Calculated properties

## B1 ZrN, +3% (001) biaxial strain, out-of-plane dimension fixed
RPBE results
DOS near E_F (about ±0.2 eV): 0.367 states/eV per atom
average electron speed at the Fermi level: 9.287 10⁵ m/s
E_strained − E_unstrained: 37.67 meV/atom
average in-plane stress (σ_xx + σ_yy)/2 (tensile > 0): 15.06 GPa

## B2 CoAl (Pm-3m)
DFT (r2SCAN) results
DOS near E_F (about ±0.2 eV): 0.372 states/eV per atom
average electron speed at the Fermi level: 3.416 10⁵ m/s